Calculations on Ba4SbBiO (space group I4mm) with hybrid DFT (HSE06) yield a K0 of 33 GPa.